DFT results

Sr2SnSb2 (100) surface (space group P4/mbm, No. 127), thickness t = 8.2 Å; DFT-r2SCAN; electron work function: 2.7 eV
La2FeNiGe4 (space group Amm2, No. 38), neutral nickel-site vacancy, 32-atom supercell; DFT-PBEsol (remark: doubtful); average DOS within approximately ±0.4 eV of the Fermi level: 0.726 states/eV per atom; DOS spin polarization near EF: -1.74 %; M_tot per cell: 0.338 Bohr magnetons; highest spin magnetic moment among all atomic sites: 1.076 Bohr magnetons
LaCu6Si2 (space group P4/mmm, No. 123), antimony-on-silicon substitution, 25% Sb doping; HSEsol; average DOS within approximately ±0.4 eV of the Fermi level: 0.292 states/eV per atom
SnSO (space group P213, No. 198); vdW-DF3-opt1; mean atomic volume: 16 Å³ per atom
Nb14WFe (space group P4/mmm), neutral Fe-on-Nb antisite (site 1 of 5), 32-atom cell; r2SCAN+rVV10; average DOS within approximately ±0.4 eV of the Fermi level: 1.049 states/eV per atom
CaNiIn2 (001) surface (space group Cmcm, No. 63), thickness t = 11.3 Å; r2SCAN+rVV10; average DOS within approximately ±0.2 eV of the Fermi level: 0.626 states/eV per atom
Mg3BN3 (space group P4/mmm, No. 123), neutral interstitial boron, 56-atom supercell; AM05; M_tot per cell: 0.956 Bohr magnetons; highest spin magnetic moment among all atomic sites: 0.063 Bohr magnetons
Ir2PdSi2 (space group P4/mbm, No. 127); DFT-r2SCAN; E_form: -0.6 eV per atom
MgCd3S2Se2 (11-20) surface (space group R3m, No. 160), thickness t = 6.3 Å; DFT-r2SCAN; E_vac − E_CBM: 3.8 eV
WPt12 (space group Im-3), neutral C interstitial, 26-atom cell, W-rich; AM05 (remark: doubtful: it includes the strain energy of another functional's geometry); defect formation enthalpy ΔHf: 1.5 eV
Hg3Zn5S6Se2 (space group P3m1, No. 156), gold-on-mercury substitution (site 3 of 3), site fraction 1/9; SOGGA (remark: doubtful: it includes the strain energy of another functional's geometry); substitutional energy: 0.7 eV
Nb4W3 (0001) surface (space group R-3m, No. 166), thickness t = 19.4 Å; DFT-r2SCAN; avg. NN distance rNN: 2.711 Å; slab thickness between the outermost nuclei: 17.99 Å; min. internuclear distance: 2.490 Å
MnGaB (110) surface (space group Cmmm, No. 65), thickness t = 8.3 Å; DFT-PBEsol; average DOS within approximately ±0.2 eV of the Fermi level: 0.345 states/eV per atom; DOS spin polarization near EF: 23.10 %; highest spin magnetic moment among all atomic sites: 2.307 Bohr magnetons
Y4AuAsSe2 (space group P2/m, No. 10), neutral arsenic-on-selenium antisite (site 1 of 2), 32-atom supercell; DFT-r2SCAN; average outward breathing displacement of the defect's nearest neighbours: -0.049 Å; displacement d_max of the most displaced host atom: 0.054 Å
TaWGe2Si2 (space group P4/mmm), (110) surface, 6.9 Å film; DFT-HSE06; calculated band gap Eg: 0.0 eV
InAl4P2As3 (100) surface (space group Imm2, No. 44), thickness t = 6.0 Å; DFT-PBEsol (remark: doubtful); electron work function: 5.1 eV
cassiterite (SnO2), germanium-on-oxygen substitution, 25% Ge doping; DFT-PBEsol; power reflection coefficient at 589 nm: 36.54 %; extinction coefficient at 589 nm: 1.819; refractive index at a wavelength of 193 nm: 1.747; extinction coefficient at 193 nm: 1.260
NaO2Br (space group P21/c), (010) surface, 5.7 Å film; DFT-HSE06; avg. NN distance rNN: 1.873 Å; slab thickness between the outermost nuclei: 3.884 Å; min. internuclear distance: 1.721 Å
Hf2TiInN (space group P4/mmm, No. 123), neutral hafnium-on-titanium antisite, 30-site supercell, all Δμ = 0 relative to the elemental phases; DFT-r2SCAN; defect formation enthalpy ΔHf: 0.6 eV
In2Al2AsSb3 (space group Pm, No. 6), neutral antimony-site vacancy (site 2 of 3), 32-atom supercell; DFT-HSE06; calculated largest gap near EF: 0.446 eV; calculated E_LUMO − E_HOMO: 0.000 eV
CsTeSe3 (001) surface (space group P21/c, No. 14), thickness t = 19.6 Å; HISS; E_vac − E_CBM: 2.8 eV
NbNi2Te2Se (space group P21/m, No. 11), sheet, 1L nanosheet; MACE-MPA-0 (machine-learned potential) (remark: doubtful: it includes the strain energy of another functional's geometry); E_form: -0.4 eV per atom
MgNbPd6 (space group P4/mmm, No. 123), molybdenum-on-niobium substitution, site fraction 1/4; SG4 (remark: doubtful: it includes the strain energy of another functional's geometry); substitutional energy: 1.6 eV
WCuAl (space group P3112), (0001) surface, 4.2 Å film; DFT-PBEsol; calculated band gap Eg: 0.0 eV